DFT results

At the r2SCAN+rVV10 shifted to the HSE06 gap level, Cs2CeMg3Cl12 (space group R-3m) shows a long-wavelength limit of the optical refractive index n_∞ of 1.69, an optical dielectric constant of 2.86, a n at 589 nm of 1.76, a Δn (long-wavelength limit) of 0.006, a birefringence (λ = 589 nm) of 0.000 and a direct optical absorption onset E_onset at 1 μm⁻¹ of 2.63 eV.

At the r2SCAN shifted to the HSE06 gap level, orthorhombic Na2AgTcF8 (space group Cmmm) shows a long-wavelength limit of the optical refractive index n_∞ of 1.72, an optical dielectric constant of 2.97, a n at 589 nm of 2.25, a Δn (long-wavelength limit) of 0.469, a birefringence (λ = 589 nm) of 1.566 and a direct optical absorption onset E_onset at 1 μm⁻¹ of 2.13 eV.

According to r2SCAN+rVV10 shifted to the HSE06 gap, monoclinic BaYAgSe3 (space group P21/m) has a long-wavelength limit of the optical refractive index n_∞ of 2.51, an optical dielectric constant of 6.32, a n at 589 nm of 2.75, a Δn (long-wavelength limit) of 0.037, a birefringence (λ = 589 nm) of 0.101 and a direct optical absorption onset E_onset at 1 μm⁻¹ of 2.32 eV.

According to r2SCAN shifted to the HSE06 gap, chernovite-(Y) (yttrium arsenate) has a long-wavelength limit of the optical refractive index n_∞ of 1.79, an optical dielectric constant of 3.20, a n at 589 nm of 1.81, a Δn (long-wavelength limit) of 0.091, a birefringence (λ = 589 nm) of 0.094 and a V-number of 57.

According to r2SCAN shifted to the HSE06 gap, 3R β-copper(I) thiocyanate (space group R3m) has a long-wavelength limit of the optical refractive index n_∞ of 2.13, an optical dielectric constant of 4.56, a n at 589 nm of 2.23, a Δn (long-wavelength limit) of 0.618, a birefringence (λ = 589 nm) of 0.703 and a V-number of 16.

According to r2SCAN shifted to the HSE06 gap, orthorhombic CsMg2P3O10 (space group Pbcn) has a long-wavelength limit of the optical refractive index n_∞ of 1.54, an optical dielectric constant of 2.36, a n at 589 nm of 1.55, a Δn (long-wavelength limit) of 0.011, a birefringence (λ = 589 nm) of 0.012 and a V-number of 81.

At the r2SCAN shifted to the HSE06 gap level, hexagonal K3InSi2O7 (space group P63/mmc) shows a long-wavelength limit of the optical refractive index n_∞ of 1.61, an optical dielectric constant of 2.59, a n at 589 nm of 1.62, a Δn (long-wavelength limit) of 0.012, a birefringence (λ = 589 nm) of 0.013 and a V-number of 63.

According to r2SCAN shifted to the HSE06 gap, monoclinic CaAg2F8 (space group C2/c) has a long-wavelength limit of the optical refractive index n_∞ of 1.67, an optical dielectric constant of 2.78, a n at 589 nm of 1.72, a Δn (long-wavelength limit) of 0.378, a birefringence (λ = 589 nm) of 0.435 and a V-number of 16.

At the r2SCAN+rVV10 shifted to the HSE06 gap level, trigonal Np2H2I3Cl (space group P3m1) shows a long-wavelength limit of the optical refractive index n_∞ of 2.23, an optical dielectric constant of 4.96, a n at 589 nm of 2.34, a Δn (long-wavelength limit) of 0.061, a birefringence (λ = 589 nm) of 0.101 and a direct optical absorption onset E_onset at 1 μm⁻¹ of 2.58 eV.

According to r2SCAN shifted to the HSE06 gap, trigonal SrRh2O6 (space group P-31m) has a long-wavelength limit of the optical refractive index n_∞ of 3.51, an optical dielectric constant of 12.3, a n at 589 nm of 2.34, a Δn (long-wavelength limit) of 1.897, a birefringence (λ = 589 nm) of 1.642 and a direct optical absorption onset E_onset at 1 μm⁻¹ of 1.13 eV.

At the r2SCAN shifted to the HSE06 gap level, NaGaAs (space group C2/m) shows a long-wavelength limit of the optical refractive index n_∞ of 3.19, an optical dielectric constant of 10.2, a n at 589 nm of 3.61, a Δn (long-wavelength limit) of 0.427, a birefringence (λ = 589 nm) of 0.290 and a direct optical absorption onset E_onset at 1 μm⁻¹ of 1.02 eV.

According to r2SCAN shifted to the HSE06 gap, sulvanite Cu3NbS4 (space group P-43m) has a long-wavelength limit of the optical refractive index n_∞ of 2.54, an optical dielectric constant of 6.44, a n at 589 nm of 2.74, a V-number of 9.3, a direct optical absorption onset E_onset at 1 μm⁻¹ of 3.16 eV and a calculated absorption onset energy minus bandgap of 0.53 eV.

According to r2SCAN+rVV10 shifted to the HSE06 gap, monoclinic C10H10Cl2N2O4 (space group P21/c) has a long-wavelength limit of the optical refractive index n_∞ of 1.80, an optical dielectric constant of 3.24, a n at 589 nm of 1.84, a Δn (long-wavelength limit) of 0.207, a birefringence (λ = 589 nm) of 0.228 and a V-number of 25.

At the r2SCAN+rVV10 shifted to the HSE06 gap level, Rb2ZrBr2Cl4 (space group I4/mmm) shows a long-wavelength limit of the optical refractive index n_∞ of 1.82, an optical dielectric constant of 3.33, a n at 589 nm of 1.87, a Δn (long-wavelength limit) of 0.043, a birefringence (λ = 589 nm) of 0.054 and a V-number of 23.

At the r2SCAN+rVV10 shifted to the HSE06 gap level, Al2AmTe4 (space group P4/nbm) shows a long-wavelength limit of the optical refractive index n_∞ of 2.72, an optical dielectric constant of 7.37, a n at 589 nm of 3.09, a Δn (long-wavelength limit) of 0.154, a birefringence (λ = 589 nm) of 0.164 and a direct optical absorption onset E_onset at 1 μm⁻¹ of 1.64 eV.

At the r2SCAN+rVV10 shifted to the HSE06 gap level, monoclinic SeOCl2 (space group P21/c) shows a long-wavelength limit of the optical refractive index n_∞ of 1.96, an optical dielectric constant of 3.86, a n at 589 nm of 2.03, a Δn (long-wavelength limit) of 0.263, a birefringence (λ = 589 nm) of 0.297 and a V-number of 19.

According to r2SCAN+U shifted to the HSE06 gap, triclinic MnSb3(PO4)6 (space group P1) has a long-wavelength limit of the optical refractive index n_∞ of 1.65, an optical dielectric constant of 2.72, a n at 589 nm of 1.67, a Δn (long-wavelength limit) of 0.035, a birefringence (λ = 589 nm) of 0.040 and a V-number of 49.

At the r2SCAN shifted to the HSE06 gap level, monoclinic CsAu(IO3)4 (space group C2) shows a long-wavelength limit of the optical refractive index n_∞ of 2.00, an optical dielectric constant of 4.00, a n at 589 nm of 2.06, a Δn (long-wavelength limit) of 0.208, a birefringence (λ = 589 nm) of 0.239 and a V-number of 20.

According to r2SCAN shifted to the HSE06 gap, trigonal SrCdSbH (space group P3m1) has a long-wavelength limit of the optical refractive index n_∞ of 3.05, an optical dielectric constant of 9.33, a n at 589 nm of 3.79, a Δn (long-wavelength limit) of 0.337, a birefringence (λ = 589 nm) of 0.716 and a direct optical absorption onset E_onset at 1 μm⁻¹ of 1.94 eV.

According to r2SCAN+U shifted to the HSE06 gap, rhombohedral AgFe(CO3)2 (space group R-3) has a long-wavelength limit of the optical refractive index n_∞ of 1.97, an optical dielectric constant of 3.88, a n at 589 nm of 2.14, a Δn (long-wavelength limit) of 0.217, a birefringence (λ = 589 nm) of 0.218 and a direct optical absorption onset E_onset at 1 μm⁻¹ of 2.69 eV.

At the r2SCAN+rVV10 shifted to the HSE06 gap level, tetragonal TlHBr2 (space group I4/mcm) shows a long-wavelength limit of the optical refractive index n_∞ of 2.11, an optical dielectric constant of 4.45, a n at 589 nm of 2.20, a Δn (long-wavelength limit) of 0.145, a birefringence (λ = 589 nm) of 0.156 and a V-number of 18.

According to r2SCAN+rVV10 shifted to the HSE06 gap, RbInNpCl6 (space group P42nm) has a long-wavelength limit of the optical refractive index n_∞ of 1.79, an optical dielectric constant of 3.22, a n at 589 nm of 1.93, a Δn (long-wavelength limit) of 0.030, a birefringence (λ = 589 nm) of 0.045 and a direct optical absorption onset E_onset at 1 μm⁻¹ of 2.42 eV.

At the r2SCAN+rVV10 shifted to the HSE06 gap level, hexagonal Ba3Ca3As4P2 (space group P-62m) shows a long-wavelength limit of the optical refractive index n_∞ of 2.73, an optical dielectric constant of 7.43, a n at 589 nm of 3.28, a Δn (long-wavelength limit) of 0.486, a birefringence (λ = 589 nm) of 1.035 and a direct optical absorption onset E_onset at 1 μm⁻¹ of 1.63 eV.

At the r2SCAN shifted to the HSE06 gap level, Y2Pt2O7 (space group Fd-3m) shows a long-wavelength limit of the optical refractive index n_∞ of 2.36, an optical dielectric constant of 5.55, a n at 589 nm of 2.45, a V-number of 20, a direct optical absorption onset E_onset at 1 μm⁻¹ of 3.71 eV and a calculated absorption onset energy minus bandgap of 0.56 eV.